Calculated properties

Calculations on Rb7O3F (space group Cmcm) with r2SCAN meta-GGA yield a bulk modulus K of 25 GPa. With r2SCAN meta-GGA, we obtain for Fe<sub>13</sub>Si<sub>3</sub> (space group Pm-3m, cubic) a bulk modulus K of 178 GPa. Calculations on BaMnF<sub>4</sub> (space group Cmc2<sub>1</sub>, orthorhombic) with r2SCAN+U yield a modulus of elasticity in shear of 24 GPa and an E of 62 GPa. With r2SCAN meta-GGA, we obtain for half-Heusler ZrPdGe (space group F-43m, cubic) a net magnetization of 0.00 Bohr magnetons per atom. Calculations on La<sub>3</sub>Ni<sub>4</sub>Si<sub>4</sub> (space group Immm, orthorhombic) with r2SCAN meta-GGA yield an E<sub>f</sub> of -0.76 eV per atom. With r2SCAN meta-GGA, we obtain for Fe<sub>3</sub>Al<sub>2</sub>Ge (space group P-3m1, trigonal) a modulus of elasticity in shear of 56 GPa and an E of 144 GPa. With r2SCAN meta-GGA, we obtain for Sc3NiC4 (space group Immm) a modulus of elasticity in shear of 132 GPa and an E of 320 GPa. Calculations on the Sr<sub>2</sub>Sn (111) surface (space group Pnma, orthorhombic) with r2SCAN meta-GGA yield an E<sub>surf</sub> of 0.60 J/m2.